DFT results

A (100)-oriented surface of Bi2O2S (bismuth oxysulfide) (space group I4/mmm, No. 139) (7.6 Å film) was studied in DFT-PBEsol, where its mean nearest-neighbour (NN) spacing equals 2.279 angstrom, its slab thickness between the outermost nuclei equals 6.093 angstrom and its closest atom–atom distance equals 2.090 angstrom.
Within DFT-PBEsol, a (11-20)-oriented surface of Mg4S3Te (space group P3m1, No. 156) (6.2 Å film) is found to have a mean nearest-neighbour (NN) spacing of 2.432 angstrom, a slab thickness between the outermost nuclei of 5.087 angstrom and a closest atom–atom distance of 2.357 angstrom.
Within DFT-PBEsol, a (010)-oriented surface of monoclinic zirconium dioxide (space group P21/c, No. 14) (10.4 Å film) is found to have a mean nearest-neighbour (NN) spacing of 2.035 angstrom, a slab thickness between the outermost nuclei of 9.434 angstrom and a closest atom–atom distance of 1.920 angstrom.
A (100)-oriented surface of BaZrO3 (barium zirconate) (space group I4/mcm, No. 140) (9.0 Å film) was studied in DFT-r2SCAN, where its mean nearest-neighbour (NN) spacing equals 2.152 angstrom, its slab thickness between the outermost nuclei equals 8.027 angstrom and its closest atom–atom distance equals 1.918 angstrom.
A (110)-oriented surface of B2 HfRu (space group Pm-3m, No. 221) (6.8 Å film) was studied in DFT-PBEsol, where its mean nearest-neighbour (NN) spacing equals 2.719 angstrom, its slab thickness between the outermost nuclei equals 4.522 angstrom and its closest atom–atom distance equals 2.668 angstrom.
Within DFT-PBEsol, the (10-10) surface of RhCo (space group P63/mmc) (6.8 Å film) is found to have a mean nearest-neighbour (NN) spacing of 2.494 angstrom, a slab thickness between the outermost nuclei of 5.513 angstrom and a closest atom–atom distance of 2.405 angstrom.
Within DFT-PBEsol, a film with its surfaces parallel to the (001) planes of HfNi (about 8 Å thick, with Ti for the outermost Hf) is found to have a mean nearest-neighbour (NN) spacing of 2.455 angstrom, a thickness d from the bottommost to the topmost atom of 5.815 angstrom and a distance from a substituted site to the nearest host atom in the film of 2.399 angstrom.
A (100)-oriented surface of Al3PAs2 (space group I-4m2, No. 119) (7.9 Å film) was studied in DFT (LDA), where its mean nearest-neighbour (NN) spacing equals 2.377 angstrom, its slab thickness between the outermost nuclei equals 6.441 angstrom and its closest atom–atom distance equals 2.325 angstrom.
Within DFT-PBEsol, a (110)-oriented surface of InP (indium phosphide) (16.6 Å film) is found to have a mean nearest-neighbour (NN) spacing of 2.529 angstrom, a slab thickness between the outermost nuclei of 15.02 angstrom and a closest atom–atom distance of 2.509 angstrom.
Within DFT-PBE, a (001)-oriented surface of Ag2CuAl2 (space group Immm, No. 71) (20.4 Å film) is found to have a mean nearest-neighbour (NN) spacing of 2.668 angstrom, a slab thickness between the outermost nuclei of 18.83 angstrom and a closest atom–atom distance of 2.617 angstrom.
A (110)-oriented surface of HfCo2Si (space group P4/mmm, No. 123) (7.9 Å film) was studied in DFT-PBEsol, where its mean nearest-neighbour (NN) spacing equals 2.423 angstrom, its slab thickness between the outermost nuclei equals 6.524 angstrom and its closest atom–atom distance equals 2.300 angstrom.
The (110) surface of TaC (space group F-43m) (8.4 Å film) was studied in DFT (LDA), where its mean nearest-neighbour (NN) spacing equals 2.022 angstrom, its slab thickness between the outermost nuclei equals 6.853 angstrom and its closest atom–atom distance equals 1.997 angstrom.
The (11-20) surface of Cd2Be2S3Te (space group P3m1) (7.8 Å film) was studied in DFT-PBE, where its mean nearest-neighbour (NN) spacing equals 2.273 angstrom, its slab thickness between the outermost nuclei equals 7.704 angstrom and its closest atom–atom distance equals 2.018 angstrom.
Within rev-vdW-DF2, a two-dimensional crystal of GeSb2Se4 (space group R3m, No. 160) (1 layer) is found to have a mean nearest-neighbour (NN) spacing of 2.775 angstrom, a thickness d from the bottommost to the topmost atom of 10.50 angstrom and a cell parameter a of 3.985 angstrom.
The (001) surface of Mg2ZnO3 (space group I4/mmm) (19.0 Å film) was studied in DFT-PBEsol, where its mean nearest-neighbour (NN) spacing equals 2.102 angstrom, its slab thickness between the outermost nuclei equals 17.00 angstrom and its closest atom–atom distance equals 2.073 angstrom.
Within DFT-PBE, a (11-20)-oriented surface of ferroelectric lithium niobate (space group R3c, No. 161) (5.2 Å film) is found to have a mean nearest-neighbour (NN) spacing of 1.878 angstrom, a slab thickness between the outermost nuclei of 4.407 angstrom and a closest atom–atom distance of 1.781 angstrom.
A (100)-oriented surface of MgHg2 (space group I4/mmm, No. 139) (7.8 Å film) was studied in DFT-PBE, where its mean nearest-neighbour (NN) spacing equals 2.984 angstrom, its slab thickness between the outermost nuclei equals 6.400 angstrom and its closest atom–atom distance equals 2.980 angstrom.
Within DFT-PBE, the (11-20) surface of RuRh (space group R-3m) (6.7 Å film) is found to have a mean nearest-neighbour (NN) spacing of 2.572 angstrom, a slab thickness between the outermost nuclei of 5.212 angstrom and a closest atom–atom distance of 2.517 angstrom.
Within DFT-PBEsol, a (110)-oriented surface of alpha-tantalum (9.3 Å film) is found to have a mean nearest-neighbour (NN) spacing of 2.756 angstrom, a slab thickness between the outermost nuclei of 6.747 angstrom and a closest atom–atom distance of 2.756 angstrom.
A (101)-oriented surface of C11b tungsten disilicide (11.9 Å film) was studied in DFT-PBEsol, where its mean nearest-neighbour (NN) spacing equals 2.561 angstrom, its slab thickness between the outermost nuclei equals 10.69 angstrom and its closest atom–atom distance equals 2.533 angstrom.
A two-dimensional crystal of MgSn5O6 (space group Pmm2, No. 25) (1 layer) was studied in PBE+D3(BJ), where its mean nearest-neighbour (NN) spacing equals 2.150 angstrom, its thickness d from the bottommost to the topmost atom equals 2.556 angstrom, its cell parameter a equals 3.725 angstrom and its length of lattice vector b equals 11.82 angstrom.
The (010) surface of In2AlP3 (space group Imm2) (6.1 Å film) was studied in DFT-PBEsol, where its mean nearest-neighbour (NN) spacing equals 2.438 angstrom, its slab thickness between the outermost nuclei equals 4.309 angstrom and its closest atom–atom distance equals 2.403 angstrom.
A (100)-oriented surface of TiTaS2 (space group Imm2, No. 44) (4.9 Å film) was studied in DFT-PBE, where its mean nearest-neighbour (NN) spacing equals 2.464 angstrom, its slab thickness between the outermost nuclei equals 3.711 angstrom and its closest atom–atom distance equals 2.417 angstrom.
A sheet of WMoTe2Se2 was studied in DFT-PBEsol, where its mean nearest-neighbour (NN) spacing equals 2.582 angstrom, its thickness d from the bottommost to the topmost atom equals 3.763 angstrom, its cell parameter a equals 6.739 angstrom, its length of lattice vector b equals 6.739 angstrom, its mean bond length at the Te site for 3-fold coordination equals 2.708 angstrom and its mean bond length at the Se site for 3-fold coordination equals 2.524 angstrom.